Computed values

Formula & Space group & Method & Remark & E$_{f}$ [eV atom⁻¹] \\
\hline
Mo2S2SeTe & Cm & rVV10 & - & -0.65 \\
VAg$_{3}$S$_{2}$Te$_{2}$ & Cmm2, no. 35 & mBEEF & - & -0.38 \\
SiCO$_{4}$ & P1, no. 1 & DFT (LDA) & doubtful: it includes the strain energy of another functional's geometry & -2.07 \\
GaAg$_{2}$SrGe & Imm2, no. 44 & DFT-PBEsol & - & -0.34 \\
CsLiCdO2 & C2/m & DFT-r2SCAN & - & -1.47 \\
Ni$_{2}$Fe$_{2}$PdCr & Imm2, no. 44 & PET-OMat-S (machine-learned potential) & not the ground state & 0.05 \\
Mg2PtPd & P4/mmm & r2SCAN+rVV10 & - & -0.82 \\
Ge$_{2}$SnTa & Pmc2$_{1}$ & OFR2 & - & 0.30 \\
Ti$_{2}$HfB$_{6}$ & P6/mmm, no. 191 & OFR2 & - & -1.04 \\
GaIrGe & F$\bar{4}$3m, no. 216 & DFT-PBEsol & - & -0.29 \\
Lu4N2O3 & C2/m & r2SCAN+D3(BJ)-ATM & doubtful: it includes the strain energy of another functional's geometry & -2.87 \\
PbCuSc & F$\bar{4}$3m, no. 216 & PET-MAD-S 1.6 (machine-learned potential) & - & -0.39 \\
PdTa & P4/mmm, no. 123 & DFT-HSE06 & doubtful: it includes the strain energy of another functional's geometry & -0.35 \\
ordered Mg$_{0.2}$Hg$_{0.4}$Zn$_{0.4}$S & Imm2, no. 44 & DFT-PBEsol & - & -0.68 \\
AgLa$_{2}$Mg & Fm$\bar{3}$m, no. 225 & AM05 & - & -0.09 \\
GaBrI$_{2}$ & Cm, no. 8 & PET-OMAD-S+D3(BJ) (machine-learned potential) & - & -0.86 \\
KAsTe$_{2}$ & R3m, no. 160 & PET-MAD-S 1.6+D3(BJ) (machine-learned potential) & - & -0.51 \\
Pd$_{2}$GeO$_{6}$ & C2/m, no. 12 & r2SCAN+rVV10 & - & -0.90 \\
PbMgS2 & R-3m & PET-OMat-S (machine-learned potential) & - & -0.94 \\
CdMg$_{2}$O$_{3}$ & P4/nmm, no. 129 & DFT-r2SCAN & - & -2.35 \\
WTiGe & P$\bar{6}$2m, no. 189 & PET-OMAD-S (machine-learned potential) & - & -0.36 \\
TaNiTi2 & P4/mmm & DFT-PBEsol & - & -0.18 \\
Sn$_{4}$NiPd & P4/mmm, no. 123 & DFT-HSE06 & - & -0.31 \\
NbPb$_{2}$O$_{4}$ & I4/mmm, no. 139 & r2SCAN+rVV10 & - & -1.88 \\